Relaxed structures from a DFT study of Se on As's site at the As core of the 90° Shockley partial in GaAs (F-43m)

They can include metastable forms and reference structures, such as a clean host or a free molecule. Learned potentials proposed many of the starting structures, and made any amorphous part.

The defect in the dipole's cell (As287Ga288Se, charge +1), relaxed in r2SCAN:
576
Lattice="19.6274 -19.6999 0.0151 21.968 19.6999 -0.0305 0 0 16.0337" pbc="T T T"
As 20.434 -16.826 0.01
Ga 22.727 -15.997 0.01
As 15.684 -13.53 0.011
As 22.626 -13.541 0.007
Ga 18.01 -12.708 0.01
As 10.982 -10.25 0.019
As 17.972 -10.25 0.008
Ga 20.294 -9.435 0.005
As 20.325 -6.977 0.006
As 27.2 -6.993 0
Ga 22.642 -6.155 0.003
Ga 29.503 -6.208 0.02
Ga 8.596 -6.114 0.017
Ga 15.707 -6.139 0
As 36.233 -3.799 -0.007
As 8.505 -3.659 0.016
As 22.762 -3.694 0.001
As 29.559 -3.746 0.014
Ga 3.812 -2.865 0.014
Ga 18.192 -2.869 0
Ga 25.08 -2.869 -0.006
As 18.534 -0.424 0
Ga 1.109 0.415 0.022
As 35.455 2.815 0.022
As 21.138 2.871 -0.004
As 14.359 2.998 -0.01
Ga 16.64 3.749 -0.001
Ga 23.464 3.712 -0.005
Ga 37.775 3.715 -0.012
As 30.603 6.118 0.021
As 16.708 6.185 0.005
As 23.575 6.165 -0.002
Ga 19 6.99 -0.002
Ga 25.898 6.986 0.006
Ga 32.946 6.965 0.007
As 12.132 9.408 -0.013
As 19.021 9.437 0.003
As 25.942 9.443 -0.002
Ga 14.427 10.201 0.026
Ga 21.316 10.265 -0.006
Ga 28.267 10.268 0.011
As 21.28 12.719 -0.009
As 28.246 12.729 -0.006
Ga 16.688 13.457 -0.008
Ga 23.582 13.545 -0.012
As 23.474 15.999 -0.022
Ga 18.856 16.793 -0.018
As 3.449 -0.416 0.077
Ga 7.91 0.396 0.057
As 14.403 12.643 0.069
Ga 31.869 -3.032 0.217
Ga 30.52 3.654 0.161
Ga 13.889 0.616 0.268
As 32.431 -0.635 0.753
Ga 11.645 0.607 1.302
As 34.729 -0.618 1.753
Ga 12.181 -6.048 1.942
As 12.243 -3.568 1.851
Ga 24.321 0.426 1.935
As 10.97 2.928 1.894
Ga 8.704 7.006 1.945
As 16.985 -16.817 2.014
Ga 19.293 -15.983 2.015
As 19.173 -13.533 2.012
As 26.047 -13.509 1.988
Ga 14.482 -12.736 2.018
Ga 21.481 -12.715 2.009
As 14.47 -10.258 2.009
As 21.442 -10.261 2.007
As 28.305 -10.261 1.989
Ga 30.614 -9.514 2.002
Ga 9.818 -9.384 2.03
Ga 16.807 -9.43 2.014
Ga 23.744 -9.436 2.007
As 30.604 -7.084 2.009
As 16.843 -6.964 2.019
As 23.769 -6.983 2.005
As 9.83 -6.895 2.015
Ga 19.181 -6.152 2.012
Ga 26.073 -6.179 2.002
As 5.026 -3.669 2.026
As 19.307 -3.692 2.016
As 26.164 -3.72 1.999
Ga 35.109 -3.042 2.011
Ga 21.642 -2.859 2.002
Ga 28.466 -2.94 2.016
Ga 14.687 -2.809 1.978
As 28.783 -0.478 1.952
As 21.97 -0.41 1.984
Ga 17.501 0.411 2.031
Ga 39.28 0.431 1.976
As 4.239 2.87 1.999
As 17.715 2.868 2.004
As 24.631 2.874 1.986
Ga 34.163 3.592 2.016
Ga 20.015 3.699 2.004
Ga 26.996 3.679 2.007
Ga 6.494 3.751 1.96
Ga 13.212 3.817 1.968
As 27.082 6.145 1.999
As 34.106 6.084 1.999
As 13.269 6.236 2.001
As 20.124 6.154 2.003
Ga 15.572 6.982 2.01
Ga 22.428 6.99 2.003
Ga 29.427 6.95 2.046
As 15.579 9.419 2.026
As 22.468 9.447 2.001
As 29.463 9.434 2.011
Ga 17.868 10.237 2.008
Ga 24.781 10.276 2.002
As 17.831 12.686 2.009
As 24.759 12.735 1.996
Ga 20.116 13.521 1.997
Ga 27.078 13.572 2.001
As 20.007 15.975 1.986
Ga 22.287 16.815 1.981
As 21.962 19.272 1.986
Ga 32.888 -6.31 2.116
Ga 7.347 -2.791 2.063
As 15.212 -0.4 2.059
Ga 4.65 0.422 2.065
As 31.714 2.769 2.139
As 32.856 -3.874 2.243
As 7.032 -0.339 2.202
Ga 31.016 0.399 2.466
As 11.757 -0.362 3.632
Ga 11.195 -2.75 3.912
As 38.078 -0.431 3.916
Ga 27.638 0.404 3.907
Ga 35.701 0.418 3.888
Ga 9.859 3.798 3.923
As 9.846 6.23 3.941
As 20.441 -16.824 4.018
Ga 22.735 -15.996 4.021
As 15.681 -13.539 4.016
As 22.621 -13.546 4.014
Ga 18.007 -12.715 4.014
Ga 24.913 -12.725 4.007
As 10.983 -10.256 4.026
As 17.975 -10.258 4.013
As 24.866 -10.278 4.008
Ga 27.161 -9.483 3.998
Ga 13.309 -9.382 4.005
Ga 20.295 -9.441 4.011
As 20.329 -6.984 4.01
As 27.157 -7.048 4.006
As 13.326 -6.896 3.982
Ga 29.465 -6.34 4.013
Ga 22.642 -6.156 4.007
Ga 15.685 -6.107 4.02
Ga 8.674 -5.998 4.026
As 29.459 -3.922 4.004
As 36.238 -3.77 4.035
As 22.759 -3.7 4.003
As 15.781 -3.642 4.029
As 8.702 -3.493 4.03
Ga 3.786 -2.877 4.019
Ga 25.072 -2.878 4
Ga 18.162 -2.849 4.017
As 3.445 -0.423 4.018
As 25.343 -0.423 3.974
Ga 1.13 0.421 3.996
Ga 14.055 0.395 4.046
Ga 20.871 0.421 4.023
As 28.144 2.829 4.025
As 14.285 2.868 3.956
As 21.152 2.872 4.002
As 35.417 2.86 3.999
As 7.575 2.995 3.989
Ga 16.578 3.682 4.001
Ga 23.48 3.707 3.996
Ga 37.759 3.705 3.979
As 16.678 6.137 4.012
As 23.591 6.167 3.999
Ga 12.135 7.013 4.003
Ga 18.976 6.96 4.006
Ga 25.918 6.995 4.002
Ga 32.939 6.955 4.012
As 12.127 9.441 4.01
As 19.008 9.413 4.007
As 25.967 9.462 3.999
Ga 14.436 10.191 4.038
Ga 21.304 10.251 4.005
Ga 28.297 10.305 4.008
As 21.27 12.706 4.001
As 28.307 12.787 3.997
Ga 16.687 13.477 4.02
Ga 23.571 13.533 3.997
As 23.456 15.987 3.988
Ga 18.853 16.815 3.982
As 18.524 -0.406 4.075
Ga 30.558 3.62 4.134
As 30.595 6.103 4.072
As 14.421 12.622 4.08
Ga 31.667 -3.047 4.245
Ga 8.072 0.606 4.288
As 31.152 -0.64 4.776
Ga 10.31 0.597 5.327
As 28.848 -0.623 5.764
As 34.776 -0.479 5.93
Ga 39.254 0.42 5.93
As 10.941 2.92 5.905
As 16.961 -16.824 6.016
Ga 19.276 -15.995 6.02
As 19.164 -13.54 6.021
As 26.045 -13.507 6.025
Ga 14.513 -12.694 6.018
Ga 21.474 -12.724 6.02
As 21.433 -10.268 6.018
As 28.308 -10.263 6.002
As 14.488 -10.23 6.005
Ga 30.608 -9.488 6.031
Ga 9.816 -9.385 6.028
Ga 16.822 -9.42 6.015
Ga 23.735 -9.446 6.01
As 30.602 -7.056 6.04
As 16.857 -6.963 6.009
As 23.755 -6.996 6.013
As 9.829 -6.897 6.028
Ga 19.191 -6.152 6.013
Ga 26.059 -6.207 6.011
Ga 12.178 -6.049 6.007
As 26.126 -3.759 6.011
As 5.001 -3.699 6.014
As 19.318 -3.697 6.009
As 12.231 -3.564 6.005
Ga 28.422 -3.029 5.987
Ga 21.652 -2.865 6.01
Ga 35.079 -2.946 6.02
Ga 7.308 -2.811 6.013
As 21.987 -0.417 6.018
Ga 24.301 0.439 5.998
As 4.235 2.875 6.013
As 17.694 2.864 6.011
As 24.616 2.884 6.007
Ga 13.231 3.71 5.97
Ga 20.009 3.688 6.003
Ga 26.967 3.706 5.999
Ga 34.234 3.7 6.038
Ga 6.501 3.753 6.018
As 20.119 6.147 6.008
As 13.255 6.16 5.991
As 27.072 6.164 6.011
As 34.157 6.16 6.01
Ga 8.709 6.997 5.963
Ga 15.551 6.956 6.017
Ga 22.427 6.978 6.003
Ga 29.412 6.981 6.045
As 15.571 9.399 6.039
As 22.466 9.435 6.006
As 29.456 9.455 6.02
Ga 17.865 10.218 6.012
Ga 24.778 10.261 6.003
As 17.838 12.665 6.011
As 24.75 12.718 5.998
Ga 20.115 13.528 6.002
Ga 27.066 13.549 5.995
As 20.006 15.986 5.99
Ga 22.289 16.826 5.99
As 21.977 19.285 5.965
Ga 32.896 -6.294 6.094
Ga 14.643 -2.78 6.056
As 6.752 -0.403 6.094
Ga 4.472 0.413 6.055
Ga 17.325 0.419 6.071
As 31.908 2.828 6.147
As 32.866 -3.857 6.175
As 14.932 -0.331 6.197
Ga 32.552 0.447 6.459
As 10.2 -0.389 7.636
Ga 10.817 -2.774 7.912
As 25.504 -0.422 7.938
Ga 27.891 0.42 7.895
Ga 35.934 0.392 7.882
Ga 9.874 3.767 7.925
As 20.433 -16.826 8.026
Ga 22.726 -15.997 8.027
As 15.684 -13.528 8.024
As 22.626 -13.54 8.024
Ga 18.009 -12.706 8.027
Ga 24.909 -12.682 8.016
As 10.982 -10.244 8.036
As 17.973 -10.248 8.024
As 24.879 -10.238 8.016
Ga 13.319 -9.409 8.013
Ga 20.294 -9.434 8.022
Ga 27.183 -9.442 8.006
As 20.326 -6.975 8.023
As 27.2 -6.992 8.017
As 13.358 -6.94 7.989
Ga 22.643 -6.154 8.02
Ga 29.503 -6.206 8.036
Ga 8.597 -6.113 8.033
Ga 15.708 -6.137 8.016
As 36.229 -3.797 8.005
As 8.505 -3.658 8.034
As 15.834 -3.683 8.011
As 22.764 -3.693 8.018
As 29.56 -3.745 8.03
Ga 3.812 -2.865 8.03
Ga 18.192 -2.868 8.017
Ga 25.082 -2.866 8.01
As 18.534 -0.424 8.017
As 38.227 -0.437 7.966
Ga 1.108 0.416 8.038
Ga 20.852 0.422 8
As 35.446 2.829 8.017
As 7.63 2.877 7.999
As 21.138 2.871 8.012
As 28.18 2.86 7.979
As 14.359 2.998 8.007
Ga 16.64 3.75 8.016
Ga 23.464 3.712 8.006
Ga 37.761 3.716 8.003
As 30.6 6.113 8.042
As 9.841 6.202 7.962
As 16.708 6.185 8.022
As 23.576 6.165 8.013
Ga 12.137 6.976 7.992
Ga 18.999 6.99 8.014
Ga 25.901 6.984 8.013
Ga 32.937 6.971 8.009
As 12.132 9.408 8.004
As 19.021 9.437 8.019
As 25.943 9.442 8.013
Ga 14.426 10.202 8.043
Ga 21.316 10.265 8.01
Ga 28.267 10.269 8.021
As 21.28 12.719 8.007
As 28.246 12.73 8.009
Ga 16.686 13.46 8.008
Ga 23.582 13.545 8.004
As 23.474 15.999 7.994
Ga 18.85 16.797 7.997
As 3.448 -0.416 8.094
Ga 7.91 0.396 8.074
Ga 30.575 3.63 8.089
As 14.402 12.643 8.086
Ga 31.868 -3.019 8.234
Ga 13.889 0.616 8.285
As 32.43 -0.625 8.742
Ga 11.645 0.607 9.319
As 34.725 -0.621 9.755
As 12.244 -3.567 9.868
Ga 24.322 0.426 9.947
As 10.97 2.928 9.911
As 16.985 -16.817 10.025
Ga 19.294 -15.983 10.032
As 19.174 -13.532 10.028
As 26.047 -13.508 10.005
Ga 14.483 -12.735 10.029
Ga 21.482 -12.715 10.026
As 14.47 -10.256 10.024
As 21.442 -10.26 10.024
As 28.306 -10.26 10.006
Ga 30.614 -9.512 10.018
Ga 9.818 -9.382 10.043
Ga 16.808 -9.429 10.03
Ga 23.744 -9.435 10.024
As 30.604 -7.082 10.026
As 16.843 -6.963 10.035
As 23.77 -6.982 10.022
As 9.831 -6.894 10.033
Ga 19.181 -6.152 10.028
Ga 26.074 -6.178 10.018
Ga 12.182 -6.047 9.959
As 5.026 -3.668 10.043
As 19.307 -3.692 10.033
As 26.165 -3.719 10.016
Ga 35.107 -3.042 10.024
Ga 21.643 -2.859 10.018
Ga 28.467 -2.938 10.029
Ga 14.687 -2.809 9.995
As 28.787 -0.476 9.964
As 21.97 -0.41 10.001
Ga 17.501 0.411 10.048
Ga 39.278 0.431 9.986
As 4.239 2.87 10.015
As 17.715 2.868 10.021
As 24.627 2.874 10.002
Ga 34.165 3.596 10.015
Ga 20.015 3.699 10.019
Ga 26.988 3.682 9.996
Ga 6.494 3.751 9.976
Ga 13.212 3.817 9.985
As 27.079 6.148 10.013
As 34.106 6.087 10.003
As 13.269 6.236 10.018
As 20.124 6.154 10.019
Ga 8.705 7.007 9.961
Ga 15.572 6.982 10.027
Ga 22.428 6.99 10.017
Ga 29.419 6.965 10.037
As 15.579 9.418 10.042
As 22.468 9.447 10.017
As 29.46 9.445 10.028
Ga 17.868 10.237 10.024
Ga 24.781 10.277 10.015
As 17.831 12.686 10.023
As 24.76 12.735 10.011
Ga 20.116 13.521 10.012
Ga 27.078 13.573 10.017
As 20.006 15.975 9.999
Ga 22.287 16.815 9.997
As 21.96 19.272 10.002
Ga 32.888 -6.306 10.133
Ga 7.347 -2.791 10.08
As 15.212 -0.399 10.077
Ga 4.65 0.422 10.081
As 31.714 2.77 10.146
As 7.032 -0.339 10.219
As 32.854 -3.87 10.258
Ga 31.026 0.4 10.46
As 11.757 -0.362 11.649
Ga 11.195 -2.75 11.929
As 38.083 -0.433 11.93
Ga 27.638 0.391 11.918
Ga 35.705 0.404 11.878
Ga 9.859 3.798 11.94
As 20.443 -16.824 12.034
Ga 22.736 -15.995 12.037
As 15.68 -13.541 12.029
As 22.622 -13.545 12.031
Ga 18.008 -12.716 12.031
Ga 24.914 -12.724 12.024
As 10.983 -10.257 12.043
As 17.974 -10.259 12.029
As 24.868 -10.276 12.025
Ga 27.163 -9.48 12.015
Ga 13.31 -9.383 12.02
Ga 20.295 -9.441 12.028
As 20.329 -6.984 12.027
As 27.16 -7.044 12.023
As 13.326 -6.897 11.999
Ga 29.469 -6.335 12.03
Ga 22.641 -6.156 12.024
Ga 15.684 -6.108 12.037
Ga 8.674 -5.998 12.043
As 29.463 -3.913 12.02
As 36.24 -3.772 12.046
As 22.759 -3.7 12.02
As 15.78 -3.643 12.046
As 8.702 -3.493 12.047
Ga 3.786 -2.877 12.035
Ga 25.071 -2.879 12.016
Ga 18.162 -2.849 12.034
As 3.445 -0.423 12.034
As 25.34 -0.423 11.99
Ga 1.13 0.421 12.011
Ga 20.87 0.421 12.039
As 28.113 2.829 12.041
As 35.424 2.848 11.993
As 14.285 2.868 11.973
As 21.151 2.872 12.019
As 7.575 2.996 12.005
Ga 16.578 3.682 12.018
Ga 23.478 3.708 12.011
Ga 30.468 3.693 12.015
Ga 37.772 3.704 11.994
As 16.679 6.137 12.028
As 9.846 6.23 11.958
As 23.589 6.168 12.016
Ga 12.136 7.013 12.02
Ga 18.976 6.96 12.022
Ga 25.913 6.999 12.013
Ga 32.952 6.955 12.012
As 12.128 9.442 12.026
As 19.008 9.413 12.024
As 25.965 9.464 12.016
Ga 21.304 10.251 12.021
Ga 28.294 10.309 12.025
As 21.271 12.706 12.016
As 28.306 12.79 12.015
Ga 16.689 13.475 12.036
Ga 23.571 13.533 12.013
As 23.456 15.987 12.003
Ga 18.856 16.813 11.997
As 18.524 -0.406 12.092
Ga 14.055 0.395 12.064
As 30.59 6.143 12.087
Ga 14.436 10.19 12.055
As 14.422 12.622 12.095
Ga 31.674 -3.043 12.264
Ga 8.072 0.607 12.305
As 31.137 -0.622 12.79
Ga 10.31 0.597 13.343
As 28.841 -0.62 13.787
As 34.814 -0.484 13.943
Ga 39.257 0.418 13.945
As 10.941 2.92 13.922
As 16.965 -16.826 14.033
Ga 19.281 -15.995 14.037
As 19.165 -13.541 14.038
As 26.045 -13.506 14.042
Ga 14.517 -12.705 14.035
Ga 21.475 -12.724 14.037
As 21.434 -10.269 14.035
As 28.309 -10.262 14.019
As 14.484 -10.238 14.022
Ga 30.609 -9.488 14.047
Ga 9.818 -9.388 14.046
Ga 16.82 -9.426 14.031
Ga 23.736 -9.446 14.027
As 16.855 -6.967 14.026
As 23.756 -6.996 14.03
As 9.829 -6.9 14.045
Ga 19.189 -6.154 14.03
Ga 26.059 -6.207 14.028
Ga 12.178 -6.05 14.024
As 26.125 -3.758 14.028
As 5 -3.699 14.031
As 19.317 -3.699 14.025
As 12.231 -3.565 14.022
Ga 28.423 -3.032 14.005
Ga 35.089 -2.961 14.037
Ga 21.651 -2.866 14.026
Ga 7.308 -2.811 14.03
As 21.985 -0.418 14.035
Ga 24.299 0.437 14.015
As 4.236 2.875 14.03
As 17.694 2.864 14.028
As 24.611 2.884 14.025
Ga 13.231 3.71 13.986
Ga 20.009 3.688 14.021
Ga 26.953 3.718 14.02
Ga 6.501 3.753 14.035
As 20.119 6.147 14.026
As 34.145 6.148 14.026
As 13.255 6.16 14.007
As 27.063 6.171 14.029
Ga 8.71 6.998 13.979
Ga 15.552 6.956 14.034
Ga 22.427 6.979 14.021
As 22.465 9.436 14.023
As 29.454 9.46 14.039
Ga 17.865 10.217 14.029
Ga 24.777 10.261 14.021
As 17.839 12.664 14.028
As 24.75 12.718 14.016
Ga 20.116 13.526 14.019
Ga 27.065 13.549 14.013
As 20.008 15.985 14.006
Ga 22.29 16.824 14.006
As 21.979 19.284 13.981
As 30.603 -7.055 14.057
Ga 32.898 -6.297 14.109
Ga 14.643 -2.781 14.073
As 6.752 -0.402 14.111
Ga 4.472 0.413 14.071
Ga 17.324 0.419 14.088
Ga 34.339 3.701 14.054
Ga 29.396 6.99 14.069
As 15.572 9.399 14.055
As 32.871 -3.856 14.191
As 14.932 -0.332 14.214
Se 31.916 2.807 14.171
Ga 32.578 0.337 14.496
As 10.2 -0.389 15.653
Ga 10.817 -2.775 15.929
Ga 27.885 0.406 15.921
Ga 35.947 0.378 15.914
Ga 9.874 3.767 15.942
Ga 24.909 -12.682 16.033
As 24.879 -10.238 16.033
Ga 13.319 -9.413 16.031
Ga 27.183 -9.442 16.022
As 13.357 -6.943 16.006
As 15.833 -3.684 16.028
As 25.498 -0.423 15.956
As 38.239 -0.44 15.985
Ga 20.852 0.422 16.018
As 7.63 2.877 16.015
As 28.162 2.851 15.994
As 9.841 6.202 15.978
Ga 12.138 6.975 16.009
